First-principles data

With HISS+SOC, we obtain for Sr2AlO3H (space group I4mm, #107) (biaxially strained by +3% in the (110) plane) a theoretical smallest direct gap of 6.429 eV.
Calculations on RaBaSe2 (space group R-3m, #166) with PET-MAD-S 1.6 (machine-learned potential) yield a bulk modulus of 35 GPa.